First-principles data

At the BEEF-vdW level, a (112̄0)-oriented surface of TiTaCN (R3m) (7.7 Å slab) (remark: doubtful: it includes the strain energy of another functional's geometry) shows a surface energy of 3.06 J/m2. At the rVV10 level, a Se-on-S substitution (Se_S) (site 3 of 3) in Zr₂SnS₆ (P3̄m1) (site fraction 1/24) shows a substitution energy of 0.59 eV. At the LDA level, a (001)-oriented surface of CaBiO₂Cl (P2₁/m) (14.9 Å slab) (remark: doubtful: it includes the strain energy of another functional's geometry) shows a surface energy of 0.83 J/m2. According to LDA, a Pd-on-Mg substitution (Pd_Mg) in antifluorite magnesium methanide (with 6.25% palladium) (remark: doubtful) has a net spin moment of the cell of 0.235 μB and a largest spin moment on one atom of 0.046 μB. According to optPBE-vdW, Co₄Pd₃Pt₂Ni₄ (Cm) (remark: doubtful: it includes the strain energy of another functional's geometry) has an energy of mixing from Co4Pt5Ni4 and Co4Pd5Ni4 in the I4/m structure of 6.609 meV/atom. According to vdW-DF2, a Ga-on-Sn substitution (Ga_Sn) in SrSnF₆ (Fm3̄m) (site fraction 1/4) has a net spin moment of the cell of 1 μB and a largest spin moment on one atom of 0.144 μB. According to r²SCAN+D3(BJ), TaNbS₄ (C2/m) has a density of states within about 0.4 eV of the Fermi level of 0.603 states/eV per atom and an energy of mixing from TaS2 and NbS2 in the P63/mmc structure of -4.135 meV/atom. According to GGA-PBEsol, InAl₂P₂As (Imm2) has a volume of 22.8 Å³/atom. At the r²SCAN level, BaCrO₄ (barium chromate(VI)) (I4₁/a) shows an energy of formation of -2.50 eV/atom. Experiment gives BaCrO4 (Pnma) a formation enthalpy of -1446 kJ/mol, or -2.4978 eV/atom (298 K). According to r²SCAN, an In-on-Ir substitution (In_Ir) (8-fold site) in Ti₂FeIr₂PdAl₂ (P4̄m2) (site fraction 1/8) has a lattice constant a of 4.281 Å, a lattice constant c of 6.244 Å, a mean distance from the doped site to its 8 nearest neighbours of 2.717 Å and a change in volume per atom of 2.258 %. According to LDA, a (0001)-oriented surface of Mg₄In₃ (P6₃/m) (7.9 Å slab) has a work function of 3.71 eV. At the HSE level, Ca₃Pd₂Sn₃ (P1̄) shows a density of states within about 0.4 eV of the Fermi level of 0.324 states/eV per atom. At the WC level, an In-on-Ge substitution (In_Ge) in SnGe₂As₄ (P4̄2m) (site fraction 1/8) (remark: doubtful: it includes the strain energy of another functional's geometry) shows a substitution energy of 0.14 eV. According to PET-OMat-S (machine-learned potential), MgLa₃Al₂ (P3̄m1) has an elastic constant C44 of 22.13 GPa, a Poisson's ratio (Hill average) of 0.244, a longitudinal speed of sound in a polycrystal of 3.969 km/s, a transverse speed of sound in a polycrystal of 2.308 km/s and an elastic Debye temperature of 249.7 K. According to WC+SOC, the (111) surface of RhIn2 (Fm-3m) (10.9 Å film) has a density of states within about 0.2 eV of the Fermi level of 0.567 states/eV per atom. At the HSE level, a (010)-oriented surface of Tl₃SeF (P2₁/m) (8.5 Å slab) shows a calculated smallest direct gap of 2.334 eV. According to r²SCAN, a neutral vacant C site (Va_C) (site 3 of 7) in Hf₄Zr₄C₇N (Cm) (supercell size: 48 atoms) has a density of states within about 0.4 eV of the Fermi level of 0.184 states/eV per atom. At the r²SCAN level, PbSi₄Ge₄C (P1) shows a volume of 20.3 Å³/atom. At the r²SCAN level, Te substituting for As (site 4 of 4) in BiAs2S4 (P1) (1 in 8) shows a net spin moment of the cell of 1 μB and a largest spin moment on one atom of 0.254 μB. According to r²SCAN, Na₂RuF₆ (P3̄1m) (remark: doubtful: the run may have ended in a false, metastable or unconverged electronic or spin state) has a density of states within about 0.4 eV of the Fermi level of 0.341 states/eV per atom. According to GGA-PBEsol, Co₂Pd₅Ni₄ (P2/m) has a lattice constant a of 6.591 Å, a lattice constant b of 2.603 Å and a lattice constant c of 8.137 Å. At the r²SCAN level, a Bi-on-Sc substitution (Bi_Sc) (next to 3 Se) in Sc₇Co₂Se₂ (Imm2) (site fraction 1/21) shows a lattice constant a of 3.531 Å, a lattice constant b of 13.55 Å, a lattice constant c of 9.082 Å, a mean distance from the doped site to its 3 nearest neighbours of 3.213 Å and a change in volume per atom of 1.631 %. At the GGA-PBEsol level, ordered inverse spinel dizinc titanate shows an energy of formation of -2.17 eV/atom. Measurements on it find a formation enthalpy of -1649.8 kJ/mol (tetragonal, 298 K). At the GGA-PBEsol level, a Co-on-P substitution (Co_P) in wurtzite-derived Mg₂PN₃ (site fraction 1/6) shows a substitution energy of 5.16 eV. At the MACE-MPA-0 (machine-learned potential) level, HfTa₂Mn₃ (P4/mmm) shows an energy of formation of -0.27 eV/atom. According to GFN1-xTB (tight binding), TiV₃N₂ (Imma) has a highest zone-centre vibration of the computed cell of 534.4 cm⁻¹. According to GGA-PBEsol, a Ni-on-Mg substitution (Ni_Mg) in ilmenite-type magnesium metagermanate (R3̄) (site fraction 1/8) has an onset of strong absorption (10 per μm) of 4.249 eV, a reflectance at 589 nm of 11.78 %, a refractive index at 589 nm of 2.045, an extinction coefficient at 589 nm of 0.000, a refractive index at 193 nm of 2.204 and an extinction coefficient at 193 nm of 0.496. According to TPSS, W4PtCuAl10 (I4/mmm) (remark: doubtful: it includes the strain energy of another functional's geometry) has an energy of formation of -0.12 eV/atom. According to HSE06+D3(BJ), a Cl-on-Se substitution (Cl_Se) (site 2 of 3) in InGa₃TeSe₃ (P3m1) (site fraction 1/12) (remark: doubtful) has a calculated widest gap near the Fermi level of 0.533 eV, a net spin moment of the cell of 0.000 μB and a largest spin moment on one atom of 0.000 μB. According to HISS+SOC, the (11-20) surface of Cd4HgS4Se (R3m) (4.2 Å film) has an ionization energy of 6.68 eV. At the optB88-vdW level, TiTaCo₃Cu (R3m) shows a density of states within about 0.4 eV of the Fermi level of 1.339 states/eV per atom. According to r²SCAN, a (100) slab of BaMgGa₃ (~14 Å thick, outermost Ga replaced by In) has a work function of 3.65 eV.